Relaxed structures from a DFT study of the aqueous cleavage of the B-N bond of B(OH)2-NHBH2 (a cluster model of boron nitride) by water (helped by H3PO4); 3 further explicit waters

They can include metastable forms and fragments. Learned potentials proposed many of the starting structures.

An intermediate (2 B, 16 H, 1 N, 10 O and 1 P atoms, singlet), relaxed in B3LYP-D4 in a continuum of water:
30
pbc="F F F"
B -0.238 -2.423 0.393
N 0.852 -1.666 0.836
B 0.922 -0.72 2.035
O 0.801 -1.333 3.325
O 2.085 0.126 1.956
O -2.484 -0.024 -3.349
O -0.777 1.408 -0.362
P 0.165 1.342 -1.529
O 1.257 2.452 -1.53
O 0.896 -0.061 -1.571
O -0.506 1.532 -2.918
O -3.018 -0.221 -0.696
O -0.353 0.283 1.928
O 2.733 2.33 0.53
H -0.085 -3.294 -0.432
H -1.344 -2.188 0.827
H 1.775 -1.979 0.53
H 0.229 -2.112 3.311
H 2.344 0.428 2.839
H -1.293 0.896 -3.126
H -2.761 -0.222 -2.415
H -0.494 0.732 1.028
H 0.833 -0.592 -0.733
H -2.772 -1.071 -0.299
H -2.261 0.372 -0.487
H -2.198 -0.873 -3.723
H -1.194 -0.144 2.164
H 2.456 1.513 1.026
H 1.866 2.441 -0.691
H 2.564 3.069 1.135

A reactant or product on its own (11 H, 8 O and 1 P atoms, singlet), relaxed in B3LYP-D4 in a continuum of water:
20
pbc="F F F"
O 2.214 -0.188 -1.722
O 1.672 -0.467 1.051
O -0.024 1.182 -1.414
O 0.118 1.937 1.073
O -1.962 0.277 1.554
P -1.808 -0.895 0.632
O -0.594 -1.825 1.078
O -1.682 -0.572 -0.848
O -3.071 -1.85 0.86
H 2.133 -0.97 -2.293
H 0.052 2.846 1.404
H 1.974 -0.446 0.118
H 1.325 0.436 1.204
H -0.752 0.418 -1.22
H 0.093 1.625 -0.509
H 0.841 0.703 -1.605
H -0.701 1.455 1.367
H 3.005 0.28 -2.036
H 0.296 -1.346 1.065
H -3.13 -2.6 0.243
